Compound	Space group	Case	Theory	Result
C14 Laves phase TiCr2	-	(10-10) biaxial strain, ε_∥ = -2.25%, ε_⊥ = 0	r2SCAN	density of states within about 0.4 eV of the Fermi level 0.638 states/eV per atom; mean in-plane stress, positive in tension -11.97 GPa
NbMnCoPt	Pmmm	-	PBEsol	bulk modulus 233 GPa